## atomic O adsorbed on Rh(211) precovered with 7.9 O per nm², 1.78 nm² cell
rev-vdW-DF2 results
remark: the layer rearranges into a higher form than its reference, and a lower one may exist
minimum adsorbate–surface O–Rh distance: 1.97 Å